Simulation summary

r2SCAN predicts that the Ca_Hf–Li_i complex in m-HfO2 (charge state -1) (remark: such values missed their lab check) has an O 1s initial-state CLS (binding-energy scale, perfect-crystal reference) of one atom at a distance of 3.0 Å from the defect centre of -0.45 eV, an O 1s initial-state CLS (binding-energy scale, perfect-crystal reference) of one atom at a distance of 3.3 Å from the defect centre of -0.65 eV and an O 1s initial-state CLS (binding-energy scale, perfect-crystal reference) of one atom at a distance of 3.7 Å from the defect centre of -0.09 eV.
r2SCAN gives P on Si's site next to Y on Hf's site in HfSiO4 in I41/amd (charge 0) (remark: such values missed their lab check) an initial-state O 1s core-level binding-energy shift relative to the perfect crystal, averaged over 2 atoms 1.3 Å from the defect center of 0.68 eV, an initial-state O 1s core-level binding-energy shift relative to the perfect crystal, averaged over 2 atoms 2.4 Å from the defect center of -0.48 eV, an initial-state O 1s core-level binding-energy shift relative to the perfect crystal, averaged over 2 atoms 2.8 Å from the defect center of 0.92 eV, an initial-state O 1s core-level binding-energy shift relative to the perfect crystal, averaged over 2 atoms 2.9 Å from the defect center of -0.40 eV, an initial-state O 1s core-level binding-energy shift relative to the perfect crystal, averaged over 2 atoms 3.7 Å from the defect center of -0.36 eV and a Si 2p initial-state CLS (binding-energy scale, perfect-crystal reference) of one atom at a distance of 4.5 Å from the defect centre of -0.25 eV.
r2SCAN predicts that the Ge_La–V_O complex in hexagonal La2O3 (defect charge -1, O site with CN = 4, host d(O–La) = 2.37–2.45 Å) (remark: such values missed their lab check) has an O 1s initial-state CLS (binding-energy scale, perfect-crystal reference) of one atom at a distance of 2.5 Å from the defect centre of 0.54 eV, an O 1s initial-state CLS (binding-energy scale, perfect-crystal reference) of one atom at a distance of 2.8 Å from the defect centre of 0.40 eV, an O 1s initial-state CLS (binding-energy scale, perfect-crystal reference) of one atom at a distance of 3.1 Å from the defect centre of -0.34 eV, an initial-state O 1s core-level binding-energy shift relative to the perfect crystal, averaged over 2 atoms 3.4 Å from the defect center of 0.03 eV, an initial-state O 1s BE shift vs. pristine bulk (one atom at 3.5 Å from the defect center, lower-valued of 2 distinct environments there) of -0.47 eV and an O 1s BE shift vs. defect-free bulk in the initial-state approximation (single atom 3.5 Å from the defect centre, higher-valued of 2 environments at this distance) of -0.38 eV.
r2SCAN gives Mo on In's site next to N on O's site in bixbyite In2O3 in Ia-3 (charge +2, on the In site with 6 O at 2.13 to 2.23 Å) (remark: such values missed their lab check) an O 1s BE(defective) − BE(pristine), initial state only, 2-atom mean for the lower-valued of 2 kinds of site at 3.6 Å from the defect centre of 0.62 eV, an O 1s BE shift vs. defect-free bulk in the initial-state approximation (single atom 3.6 Å from the defect centre, higher-valued of 2 environments at this distance) of 0.68 eV, an initial-state O 1s BE shift vs. pristine bulk (one atom at 3.7 Å from the defect center, lower-valued of 2 distinct environments there) of 0.66 eV and an O 1s BE shift vs. defect-free bulk in the initial-state approximation (single atom 3.7 Å from the defect centre, higher-valued of 2 environments at this distance) of 0.73 eV.
r2SCAN gives the Be_Ga–H_i complex in beta-Ga2O3 (defect charge 0, Ga site with CN = 4, host d(Ga–O) = 1.84–1.87 Å) (remark: such values missed their lab check) an O 1s initial-state CLS (binding-energy scale, perfect-crystal reference) of one atom at a distance of 1.1 Å from the defect centre of 1.14 eV, an O 1s initial-state CLS (binding-energy scale, perfect-crystal reference) of one atom at a distance of 1.9 Å from the defect centre of -0.57 eV, an initial-state O 1s core-level binding-energy shift relative to the perfect crystal, averaged over 2 atoms 2.3 Å from the defect center of -0.57 eV, an initial-state O 1s core-level binding-energy shift relative to the perfect crystal, averaged over 2 atoms 2.7 Å from the defect center of 0.09 eV, an initial-state O 1s core-level binding-energy shift relative to the perfect crystal, averaged over 2 atoms 3.6 Å from the defect center of 0.12 eV and an O 1s initial-state CLS (binding-energy scale, perfect-crystal reference) of one atom at a distance of 3.8 Å from the defect centre of 0.23 eV.
r2SCAN gives the Ta_Hf–Y_Hf complex in ordered Hf0.5Zr0.5O2 in Pc, #7 (polar orthorhombic phase, alternating Hf/Zr (001) layers, charge state 0) (remark: such values missed their lab check) an initial-state O 1s core-level binding-energy shift relative to the perfect crystal, averaged over 2 atoms 3.1 Å from the defect center of -0.20 eV, an O 1s initial-state CLS (binding-energy scale, perfect-crystal reference) of one atom at a distance of 3.2 Å from the defect centre of 0.25 eV, an O 1s initial-state CLS (binding-energy scale, perfect-crystal reference) of one atom at a distance of 3.7 Å from the defect centre of 0.42 eV, an O 1s initial-state CLS (binding-energy scale, perfect-crystal reference) of one atom at a distance of 3.8 Å from the defect centre of 0.02 eV, an initial-state O 1s BE shift vs. pristine bulk (one atom at 3.9 Å from the defect center, lower-valued of 2 distinct environments there) of -0.24 eV and an O 1s BE shift vs. defect-free bulk in the initial-state approximation (single atom 3.9 Å from the defect centre, higher-valued of 2 environments at this distance) of 0.15 eV.
r2SCAN gives the F_O–Si_Y complex in cubic Y2O3 in Ia-3, #206 (defect charge 0, Y site with CN = 6, host d(Y–O) = 2.25–2.33 Å) (remark: such values missed their lab check) an O 1s initial-state CLS (binding-energy scale, perfect-crystal reference) of one atom at a distance of 1.9 Å from the defect centre of 0.79 eV, an O 1s initial-state CLS (binding-energy scale, perfect-crystal reference) of one atom at a distance of 2.1 Å from the defect centre of 0.77 eV, an O 1s initial-state CLS (binding-energy scale, perfect-crystal reference) of one atom at a distance of 2.2 Å from the defect centre of 0.70 eV, an O 1s initial-state CLS (binding-energy scale, perfect-crystal reference) of one atom at a distance of 2.7 Å from the defect centre of -0.55 eV, an O 1s initial-state CLS (binding-energy scale, perfect-crystal reference) of one atom at a distance of 2.8 Å from the defect centre of -0.54 eV and an initial-state O 1s BE shift vs. pristine bulk (one atom at 3.8 Å from the defect center, lower-valued of 2 distinct environments there) of 0.01 eV.
r2SCAN predicts that Hf on Zr's site next to interstitial H in monoclinic ZrO2 in P21/c (charge -1) (remark: such values missed their lab check) has an O 1s initial-state CLS (binding-energy scale, perfect-crystal reference) of one atom at a distance of 3.1 Å from the defect centre of -0.23 eV, an O 1s initial-state CLS (binding-energy scale, perfect-crystal reference) of one atom at a distance of 3.2 Å from the defect centre of -0.24 eV, an O 1s initial-state CLS (binding-energy scale, perfect-crystal reference) of one atom at a distance of 3.4 Å from the defect centre of -0.18 eV, an O 1s initial-state CLS (binding-energy scale, perfect-crystal reference) of one atom at a distance of 3.6 Å from the defect centre of -0.32 eV and an initial-state O 1s core-level binding-energy shift relative to the perfect crystal, averaged over 2 atoms 4.1 Å from the defect center of -0.27 eV.